First-principles data

Formula; Space group; System; Functional; Remark; Result
clean Si(001)-(2×1) surface; -; "band of the twist of SiH2 bonded to Ge and Si (mixed with the wag of SiH2 bonded to Ge and Si; one mode per cell) at the reacting site after the step Si2H6(g) → Si2H5* + H* (at the two atoms of one dimer (bare Si and bare Ge)), cell area 2.4 nm²"; rev-vdW-DF2; the product may have lower forms; harmonic frequency 628 cm-1
gaseous InClBr2⁻; -; doublet, anion of: dibromochloroindium; ωB97X-D3(BJ); -; "harmonic wavenumber of normal mode 1 of 6 in order of increasing frequency 55 cm-1; harmonic wavenumber of normal mode 2 of 6 in order of increasing frequency 71 cm-1; harmonic wavenumber of normal mode 3 of 6 in order of increasing frequency 86 cm-1; harmonic wavenumber of normal mode 4 of 6 in order of increasing frequency 205 cm-1; harmonic wavenumber of normal mode 5 of 6 in order of increasing frequency 218 cm-1; harmonic wavenumber of normal mode 6 of 6 in order of increasing frequency 296 cm-1"
4H-SiC; P63mc; interstitial C next to interstitial H, 4H polytype, charge -1, C1 symmetry, local vibrational mode: the 3rd highest of 7 found about its light atoms, an asymmetric C-C-Si stretch; r²SCAN; further local modes may be missing; "harmonic vibrational frequency 1352 cm-1; ω_harm (¹²C → ¹³C at the defect's C) 1323 cm-1; ω_harm (¹²C → ¹³C at one C 1.46 Å from defect C) 1333 cm-1"
α-quartz SiO2; P3221; Al on Si's site next to C on Si's site, charge -1, C1 symmetry, local vibrational mode: the highest of 5, mainly a stretch of O-C; PBEsol at r2SCAN's lattice; "its lab check passed, but had no case like this; may lie within the host's longitudinal optical band"; harmonic vibrational frequency 1252 cm-1
β-silicon nitride; -; V_N-C_Si complex, charge +1, Cs symmetry, local vibrational mode: the highest of 2, mainly a stretch of N-C; RPBE at r2SCAN's lattice; -; harmonic vibrational frequency 1287 cm-1
gaseous Pd(OH); -; name: hydroxopalladium; ωB97X-D3(BJ); -; "harmonic wavenumber of normal mode 1 of 3 in order of increasing frequency 553 cm-1; harmonic wavenumber of normal mode 2 of 3 in order of increasing frequency 802 cm-1; harmonic wavenumber of normal mode 3 of 3 in order of increasing frequency 3860 cm-1"
baddeleyite-type hafnium oxide; -; B_i, charge +3, C1 symmetry, local vibrational mode: the highest of 3; PBEsol at r2SCAN's lattice; "its lab check passed, but had no case like this; the structure may be metastable in r2SCAN"; harmonic vibrational frequency 1083 cm-1
gaseous Sn(NH2); -; name: amidotin; ωB97X-D3(BJ); -; "harmonic wavenumber of normal mode 1 of 6 in order of increasing frequency 404 cm-1; harmonic wavenumber of normal mode 2 of 6 in order of increasing frequency 625 cm-1; harmonic wavenumber of normal mode 3 of 6 in order of increasing frequency 636 cm-1; harmonic wavenumber of normal mode 4 of 6 in order of increasing frequency 1565 cm-1; harmonic wavenumber of normal mode 5 of 6 in order of increasing frequency 3584 cm-1; harmonic wavenumber of normal mode 6 of 6 in order of increasing frequency 3686 cm-1"
α-alumina; R-3c; H_i-N_O complex, charge +1, C1 symmetry, local vibrational mode: the 2nd highest of 2, a bend or wag of H across its bond to N; r²SCAN; -; harmonic vibrational frequency 1147 cm-1
aluminum nitride; -; H_i, charge -1, C3v symmetry, local vibrational mode: the 2nd highest of 2; PBEsol at r2SCAN's lattice; -; harmonic vibrational frequency 1330 cm-1
zinc blende SiGe; -; H_i-F_i complex, an ordered alloy, charge 0, C3v symmetry, local vibrational mode: the 5th highest of 5, in a phonon gap; r²SCAN; its lab check passed, but had no case like this; "harmonic vibrational frequency 263 cm-1; harmonic wavenumber for ²⁸Si → ³⁰Si substitution at a site 1.70 Å from the F atom of the defect 260 cm-1"
IGZO; P2/m; Si_Ga-Mg_Zn complex, Ga and Zn ordered in rows, charge +1, C1 symmetry, local vibrational mode: the 3rd highest of 4, mostly of atoms other than the defect's Si; r²SCAN; its lab check passed, but had no case like this; "harmonic vibrational frequency 809 cm-1; harmonic wavenumber for ²⁸Si → ³⁰Si isotopic substitution at the Si atom of the defect 807 cm-1"
gaseous BBr2I; -; name: dibromoiodoborane; ωB97X-D3(BJ); -; "harmonic wavenumber of normal mode 1 of 6 in order of increasing frequency 128 cm-1; harmonic wavenumber of normal mode 2 of 6 in order of increasing frequency 140 cm-1; harmonic wavenumber of normal mode 3 of 6 in order of increasing frequency 260 cm-1; harmonic wavenumber of normal mode 4 of 6 in order of increasing frequency 366 cm-1; harmonic wavenumber of normal mode 5 of 6 in order of increasing frequency 808 cm-1; harmonic wavenumber of normal mode 6 of 6 in order of increasing frequency 855 cm-1"
C; Fd-3m; B on C's site next to interstitial H, charge 0, C1 but nearly Cs symmetry, local vibrational mode: the 2nd highest of 3; r²SCAN; -; "harmonic vibrational frequency 2220 cm-1; harmonic LVM frequency ω after D-for-H substitution at the defect 1711 cm-1; mode wavenumber in the harmonic approximation (defect B as B-10 rather than B-11) 2227 cm-1; harmonic frequency with ¹³C replacing one ¹²C atom 1.13 Å from the defect's H 2211 cm-1"
gaseous SbBr2; -; name: antimony dibromide; ωB97X-D3(BJ); -; "harmonic wavenumber of normal mode 1 of 3 in order of increasing frequency 87 cm-1; harmonic wavenumber of normal mode 2 of 3 in order of increasing frequency 270 cm-1; harmonic wavenumber of normal mode 3 of 3 in order of increasing frequency 278 cm-1"
gaseous CBr3⁺; -; singlet, cation of: tribromomethyl radical; ωB97X-D3(BJ); -; "harmonic wavenumber of normal mode 1 of 6 in order of increasing frequency 182 cm-1; harmonic wavenumber of normal mode 2 of 6 in order of increasing frequency 183 cm-1; harmonic wavenumber of normal mode 3 of 6 in order of increasing frequency 337 cm-1; harmonic wavenumber of normal mode 4 of 6 in order of increasing frequency 443 cm-1; harmonic wavenumber of normal mode 5 of 6 in order of increasing frequency 937 cm-1; harmonic wavenumber of normal mode 6 of 6 in order of increasing frequency 937 cm-1"
alpha-calcium fluoride; -; V_F-O_F complex, charge 0, C2v symmetry, local vibrational mode: the 3rd highest of 3; PBEsol at r2SCAN's lattice; may lie within the host's longitudinal optical band; harmonic vibrational frequency 433 cm-1
gaseous SnF2Cl⁻; -; singlet, anion of: chlorodifluorotin; ωB97X-D3(BJ); -; "harmonic wavenumber of normal mode 1 of 6 in order of increasing frequency 127 cm-1; harmonic wavenumber of normal mode 2 of 6 in order of increasing frequency 146 cm-1; harmonic wavenumber of normal mode 3 of 6 in order of increasing frequency 190 cm-1; harmonic wavenumber of normal mode 4 of 6 in order of increasing frequency 280 cm-1; harmonic wavenumber of normal mode 5 of 6 in order of increasing frequency 497 cm-1; harmonic wavenumber of normal mode 6 of 6 in order of increasing frequency 520 cm-1"
hydroxylated bixbyite In2O3(111), with 3.4 bridging OH per nm²; -; "band of the skeletal bend at Si bonded to three C and O (mixed with the skeletal bend at In bonded to six O; antisymmetric In-O stretch of O bonded to two In and Si; the higher in wavenumber of 2 such; one mode per cell) at the reacting site after the step O-H* + SiMe3(NMe2) → O-SiMe3* + HNMe2, 1.8 nm² cell"; r2SCAN+rVV10; "such values missed their lab check in r2SCAN+rVV10; noisy force constants; the product may have lower forms; less sure, as it couples to atoms that were held"; "harmonic frequency 375 cm-1; harmonic frequency with H replaced by D 352 cm-1"
gallium nitride; -; H_i-Si_Ga complex, charge 0, Cs symmetry, local vibrational mode: the 10th highest of 11, in a phonon gap; r²SCAN; its lab check passed, but had no case like this; "harmonic vibrational frequency 402 cm-1; harmonic wavenumber for ²⁸Si → ³⁰Si isotopic substitution at the Si atom of the defect 395 cm-1"
otherwise H-covered Ge(110); -; band of the rock of GeH3 bonded to Ge (2 modes per cell) at the reacting site before the step GeH3* → GeH* + H2(g) (at two bonded surface atoms (Ge-GeH3 and Ge-H)), 1.4 nm² cell; rev-vdW-DF2; -; harmonic band position averaged over modes with intensities as weights 433 cm-1